- Br5Cs2Pd (No. 123): r2SCAN+rVV10 calculated density 4.42 g/cc, formation energy with respect to competing phases 18 meV atom⁻¹, cohesion energy 2.94 eV atom⁻¹
- PtRe2 (No. 62): r2SCAN calculated density 21.42 g/cc, formation energy with respect to competing phases 79 meV atom⁻¹, cohesion energy 7.09 eV atom⁻¹, total density of states (TDOS) at E_F 0.60 per eV per atom
- BeNiTi (No. 62): r2SCAN calculated density 5.44 g/cc, cohesion energy 4.72 eV atom⁻¹, total density of states (TDOS) at E_F 0.62 per eV per atom
- vanadium difluoride (No. 60): r2SCAN+U calculated density 3.99 g/cc, formation energy with respect to competing phases 5 meV atom⁻¹; vs measured: VF2 (tetragonal, P42/mnm): density = 3960 kg/m³
- CoRh (No. 123): r2SCAN calculated density 10.55 g/cc, cohesion energy 5.06 eV atom⁻¹, total density of states (TDOS) at E_F 0.80 per eV per atom
- BeCoSi (No. 129): r2SCAN calculated density 4.85 g/cc, formation energy with respect to competing phases 150 meV atom⁻¹, cohesion energy 4.60 eV atom⁻¹, total density of states (TDOS) at E_F 0.31 per eV per atom
- F33Li25Na8 (No. 164): r2SCAN+rVV10 calculated density 2.81 g/cc, formation energy with respect to competing phases 31 meV atom⁻¹, cohesion energy 4.31 eV atom⁻¹
- Cu2LaTe4Y (No. 12): PBEsol calculated density 6.60 g/cc, total density of states (TDOS) at E_F 0.12 per eV per atom
- F2O11Te4 (No. 20): r2SCAN calculated density 6.31 g/cc, formation energy with respect to competing phases 64 meV atom⁻¹, cohesion energy 3.52 eV atom⁻¹
- Y2ScO3Cl3 (Cmme): r2SCAN+D4 calculated density 4.20 g/cc, formation energy with respect to competing phases 42 meV atom⁻¹
- FeLiO4Tc (No. 74): HSE06 calculated density 5.02 g/cc
- Ba5Cd2O2Sb4 (No. 12): r2SCAN calculated density 6.06 g/cc, formation energy with respect to competing phases -17 meV atom⁻¹, cohesion energy 3.70 eV atom⁻¹
- Cs2FeCrF8 (P-62m): r2SCAN+rVV10 calculated density 4.32 g/cc, formation energy with respect to competing phases 6 meV atom⁻¹, cohesion energy 4.47 eV atom⁻¹
- TlBiSe2 (R-3m): r2SCAN+rVV10 calculated density 7.83 g/cc, formation energy with respect to competing phases 90 meV atom⁻¹, cohesion energy 2.99 eV atom⁻¹
- C14 Be2V: PBE calculated density 3.94 g/cc, formation energy with respect to competing phases -52 meV atom⁻¹, cohesion energy 4.50 eV atom⁻¹, total density of states (TDOS) at E_F 0.58 per eV per atom; vs measured: density = 3.8 g/cm³
- Cd3Cs2KP3 (No. 129): r2SCAN calculated density 4.73 g/cc, formation energy with respect to competing phases 1 meV atom⁻¹, cohesion energy 2.20 eV atom⁻¹
- lead(II) tellurite (No. 76): r2SCAN calculated density 7.37 g/cc, formation energy with respect to competing phases -10 meV atom⁻¹, cohesion energy 3.94 eV atom⁻¹; vs measured: PbTeO3 (tetragonal): density = 7.531 g/cm³ (calculated from X-ray cell)
- Ce3Sb (No. 221), treated as non-magnetic: PBE calculated density 8.42 g/cc, cohesion energy 4.50 eV atom⁻¹, total density of states (TDOS) at E_F 4.58 per eV per atom
- hexagonal gadolinium indate: r2SCAN calculated density 7.38 g/cc, formation energy with respect to competing phases -5 meV atom⁻¹, cohesion energy 5.78 eV atom⁻¹
- zinc-blende FeN (F-43m): PBE calculated density 6.16 g/cc, formation energy with respect to competing phases -88 meV atom⁻¹, cohesion energy 5.23 eV atom⁻¹, total density of states (TDOS) at E_F 0.63 per eV per atom
- Ba2NO3Ta (No. 63), treated as non-magnetic: PBE calculated density 7.41 g/cc, cohesion energy 6.27 eV atom⁻¹
- LaCu3Cr4O12 (Im-3): r2SCAN+U calculated density 6.18 g/cc, formation energy with respect to competing phases -26 meV atom⁻¹
- Y2Pt2BiSb (P-4m2): PBE calculated density 10.01 g/cc, formation energy with respect to competing phases 2 meV atom⁻¹, cohesion energy 5.24 eV atom⁻¹, total density of states (TDOS) at E_F 0.008 per eV per atom
- CoFeSnTi (No. 129): r2SCAN calculated density 8.28 g/cc, cohesion energy 4.58 eV atom⁻¹, total density of states (TDOS) at E_F 0.359 per eV per atom
- MgP2Se6Sr (No. 4): r2SCAN+rVV10 calculated density 4.32 g/cc, formation energy with respect to competing phases 71 meV atom⁻¹, cohesion energy 3.57 eV atom⁻¹
- beta-Sn (I41/amd): r2SCAN calculated density 7.15 g/cc, cohesion energy 3.13 eV atom⁻¹, total density of states (TDOS) at E_F 0.437 per eV per atom; vs measured: density = 7.3 g/cm³ (white tin, 293 K), cohesive energy = 303 kJ/mol, or 3.14 eV per atom (atomisation enthalpy)
- BaBi2CdHg (No. 62): r2SCAN calculated density 8.58 g/cc, formation energy with respect to competing phases 34 meV atom⁻¹, cohesion energy 2.12 eV atom⁻¹, total density of states (TDOS) at E_F 0.025 per eV per atom
- CoCu2Li (No. 187): r2SCAN calculated density 6.88 g/cc, formation energy with respect to competing phases 134 meV atom⁻¹, cohesion energy 3.42 eV atom⁻¹, total density of states (TDOS) at E_F 0.54 per eV per atom
- rubidium tetrafluoroaluminate (No. 127): r2SCAN calculated density 3.81 g/cc, formation energy with respect to competing phases -19 meV atom⁻¹, cohesion energy 4.96 eV atom⁻¹
- hR24-tungsten triboride (No. 166): r2SCAN calculated density 9.82 g/cc, cohesion energy 6.95 eV atom⁻¹, total density of states (TDOS) at E_F 0.09 per eV per atom
- stannite-type copper cadmium tin selenide: r2SCAN+rVV10 calculated density 5.79 g/cc, formation energy with respect to competing phases 9 meV atom⁻¹, cohesion energy 3.42 eV atom⁻¹, total density of states (TDOS) at E_F 0.00 per eV per atom; vs measured: density = 5.77 g/cm³ (tetragonal, calculated from lattice parameters, X-ray)
- B2MoTa2 (No. 65), treated as non-magnetic: PBE calculated density 12.96 g/cc, cohesion energy 7.60 eV atom⁻¹, total density of states (TDOS) at E_F 0.26 per eV per atom